The (11-21) face of hexagonal TaSi2 was studied in r2SCAN+rVV10, where its γ_surf equals 2.37 J m⁻².

KMgBO3 (P2_13, no. 198) was studied in HSE, where its magnetic moment equals 0.00 μB/atom.

KBa2LaF8 (I4/mmm, no. 139) was studied in r²SCAN, where its lattice thermal conductivity along the a axis at 300 K from the Boltzmann transport equation with r2SCAN equals 3.05 W/m·K, its κ_L along b at 300 K (r2SCAN, phonon BTE) equals 3.05 W/m·K, its lattice thermal conductivity κ_L in the c direction at 300 K from the phonon BTE with the r2SCAN functional equals 4.12 W/m·K, its mean free path above which phonons carry half of the heat at 300 K (Boltzmann transport, r²SCAN) equals 34.0 nm, its average LTC at 300 K excluding isotope scattering, from r2SCAN Boltzmann transport calculations equals 3.41 W/m·K and its fractional four-phonon contribution to the inverse lifetime of heat-carrying phonons at 300 K from Boltzmann transport theory at the r2SCAN level equals 8.0 %.

Within HSE06, with r2SCAN's spin-orbit correction, Zn5SeS4 (I-4m2) is found to have a calculated energy gap of the photodiode's absorbing layer of 2.89 eV.

LiTiO2 (I4_1/amd, no. 141) (temperature: 300) was studied in self-consistent phonons (a learned potential corrected by r2SCAN, on DFT's structure as the potential relaxed it when warm), where its lowest static phonon frequency in the supercell at 300 K (SCPH, r2SCAN-corrected potential) equals 116 cm⁻¹, its SCPH static frequency of the lowest cell-doubling phonon at 300 K with an r2SCAN-corrected MLIP equals 137 cm⁻¹, its static SCPH frequency of the lowest zone-center optical mode at 300 K using an r2SCAN-corrected MLIP equals 177 cm⁻¹, its anharmonicity measure σ including zero-point motion at 300 K from SCPH with an r2SCAN-corrected potential equals 0.25, its SCPH volume V at T = 300 K with an interatomic potential corrected to the r2SCAN level equals 8.79 Å³ per atom and its F_vib(300 K, SCPH, r2SCAN-corrected MLIP) equals 54.4 meV atom⁻¹.

Sr3AlN3 (P6_3/m, no. 176) was studied in HSE, where its formation energy per atom equals -0.79 eV atom⁻¹.

Within HSE, LaBiTe (Pnma, no. 62) is found to have a calculated energy gap of 0.45 eV.

Within r2SCANh, Ag2HgSiSe4 (Pmn2_1, no. 31) is found to have a calculated energy gap of 1.00 eV.